Formula	Space group	System	Method	Remark	Result
NbVMo4 intermetallic	P2_1/m, monoclinic	(001) in-plane biaxial strain of -1.2%	DFT (r2SCAN)	-	longest Nb–neighbour distance in the first coordination sphere 3.192 Å; out-of-plane strain normal to (001) 1.304 %
Hf3Nb3Pt2 intermetallic	Pmm2, orthorhombic	uniaxially strained by -3% along [010]	DFT (r2SCAN)	-	longest Nb–neighbour distance in the first coordination sphere 3.240 Å; average strain perpendicular to the loading direction 0.623 %
NbMoTi2O8 (niobium molybdenum titanium oxide)	C222, orthorhombic	(001) in-plane biaxial strain of -3%	DFT (r2SCAN)	-	longest Nb–neighbour distance in the first coordination sphere 2.017 Å; out-of-plane strain normal to (001) 3.567 %
NbAl6 intermetallic	C2/m, monoclinic	uniaxially strained by -0.8% along [001]	DFT (r2SCAN)	-	longest Nb–neighbour distance in the first coordination sphere 2.860 Å; average strain perpendicular to the loading direction 0.190 %
CaCdNb4O12 (calcium cadmium niobium oxide)	C2/m, monoclinic	uniaxially strained by -1.5% along [010]	hybrid DFT (HSE06)	-	longest Nb–neighbour distance in the first coordination sphere 1.985 Å; average strain perpendicular to the loading direction 0.566 %
Nb2Co2GeSi	Pmc2_1, orthorhombic	-	DFT (r2SCAN)	-	longest Nb–neighbour distance in the first coordination sphere 2.947 Å
NbWGe2Si2	C2/m, monoclinic	(001) in-plane biaxial strain of -0.8%	DFT (r2SCAN)	-	longest Nb–neighbour distance in the first coordination sphere 2.728 Å; out-of-plane strain normal to (001) 0.533 %
GaNbO4 (gallium niobium oxide)	C2/m, monoclinic	(001) in-plane biaxial strain of +1.5%	DFT (r2SCAN)	-	longest Nb–neighbour distance in the first coordination sphere 2.292 Å; out-of-plane strain normal to (001) -1.000 %
Nb3TaVN5 (niobium tantalum vanadium nitride)	Cm, monoclinic	(001) in-plane biaxial strain of +2%	DFT (r2SCAN)	-	longest Nb–neighbour distance in the first coordination sphere 2.259 Å; out-of-plane strain normal to (001) -1.125 %
Ba2LaNbO6 (barium lanthanum niobium oxide)	C2/m, monoclinic	uniaxially strained by +3% along [010]	hybrid DFT (HSE06)	-	longest Nb–neighbour distance in the first coordination sphere 2.005 Å; average strain perpendicular to the loading direction -0.819 %
NbRuCoPt intermetallic	Pmmm, orthorhombic	(001) in-plane biaxial strain of +1.5%	DFT (r2SCAN)	-	longest Nb–neighbour distance in the first coordination sphere 2.735 Å; out-of-plane strain normal to (001) -1.215 %
Nb2BiS6	C2/m	-0.5% biaxial strain in the (001) plane	DFT (r2SCAN)	-	longest Nb–neighbour distance in the first coordination sphere 2.533 Å; out-of-plane strain normal to (001) 0.464 %
Nb2Co7 intermetallic	C2/m, monoclinic	under an applied pressure of 5 GPa	DFT (PBEsol)	-	longest Nb–neighbour distance in the first coordination sphere 3.223 Å; dilatation ΔV/V -1.980 %
Nb5Ni intermetallic	Cmmm, orthorhombic	-	DFT (r2SCAN)	-	longest Nb–neighbour distance in the first coordination sphere 3.299 Å
NbMoW5 intermetallic	Cm, monoclinic	(001) in-plane biaxial strain of -3%	DFT (r2SCAN)	-	longest Nb–neighbour distance in the first coordination sphere 2.869 Å; out-of-plane strain normal to (001) 3.255 %
TaNb10 intermetallic	C2/m, monoclinic	(001) in-plane biaxial strain of +0.5%	DFT (r2SCAN)	-	longest Nb–neighbour distance in the first coordination sphere 2.896 Å; out-of-plane strain normal to (001) -0.795 %
Nb2NiPt intermetallic	P2/m, monoclinic	(001) in-plane biaxial strain of +1.5%	DFT (r2SCAN)	doubtful	longest Nb–neighbour distance in the first coordination sphere 3.008 Å
monoclinic AlNbO4	C2/m, monoclinic	uniaxially strained by +0.75% along [010]	hybrid DFT (HSE06)	-	longest Nb–neighbour distance in the first coordination sphere 2.301 Å; average strain perpendicular to the loading direction -0.192 %
NbSn3S5Se3	Cm, monoclinic	under an applied pressure of 2 GPa	DFT (r2SCAN)	-	longest Nb–neighbour distance in the first coordination sphere 2.762 Å; dilatation ΔV/V -4.554 %
Nb3W6Ta2Mo intermetallic	Immm, orthorhombic	under an applied pressure of 4.5 GPa	DFT (r2SCAN)	-	longest Nb–neighbour distance in the first coordination sphere 3.220 Å; dilatation ΔV/V -1.664 %
V9Nb2	C2/m	at 6 GPa	DFT (r2SCAN)	-	longest Nb–neighbour distance in the first coordination sphere 2.654 Å; dilatation ΔV/V -2.995 %
Nb3VO10 (niobium vanadium oxide)	P1, triclinic	(001) in-plane biaxial strain of +1.6%	DFT (r2SCAN)	-	longest Nb–neighbour distance in the first coordination sphere 2.359 Å; out-of-plane strain normal to (001) -0.933 %
Nb3WMo3 intermetallic	Fmm2, orthorhombic	uniaxially strained by -2.25% along [010]	DFT (r2SCAN)	-	longest Nb–neighbour distance in the first coordination sphere 3.317 Å; average strain perpendicular to the loading direction 0.817 %
Nb3B4	Immm	-	DFT (r2SCAN)	-	longest Nb–neighbour distance in the first coordination sphere 2.577 Å
double perovskite Ca2LaNbO6	-	uniaxially strained by +0.5% along [001]	DFT (r2SCAN)	-	longest Nb–neighbour distance in the first coordination sphere 2.024 Å; average strain perpendicular to the loading direction -0.163 %
Ta8NbV5 intermetallic	Pm, monoclinic	uniaxially strained by -3% along [100]	DFT (r2SCAN)	-	longest Nb–neighbour distance in the first coordination sphere 2.881 Å; average strain perpendicular to the loading direction 1.329 %
TaNb2VO10 (tantalum niobium vanadium oxide)	Cm, monoclinic	under an applied pressure of 4 GPa	DFT (r2SCAN)	-	longest Nb–neighbour distance in the first coordination sphere 2.165 Å; dilatation ΔV/V -4.129 %
TaNbPd4	Cmmm	+2% biaxial strain in the (001) plane	DFT (r2SCAN)	-	longest Nb–neighbour distance in the first coordination sphere 2.907 Å; out-of-plane strain normal to (001) -1.379 %
Li3NbS2Se2	Cmm2, orthorhombic	(100) in-plane biaxial strain of +1.6%	hybrid DFT (HSE06)	-	longest Nb–neighbour distance in the first coordination sphere 2.388 Å
CrB-type NbB	-	-	DFT (r2SCAN)	-	longest Nb–neighbour distance in the first coordination sphere 2.592 Å
Ta8Nb3 intermetallic	C2/m, monoclinic	(001) in-plane biaxial strain of -2%	DFT (r2SCAN)	-	longest Nb–neighbour distance in the first coordination sphere 2.913 Å; out-of-plane strain normal to (001) 2.354 %
NbRu4Al3 intermetallic	Cmmm, orthorhombic	-	DFT (r2SCAN)	-	longest Nb–neighbour distance in the first coordination sphere 3.060 Å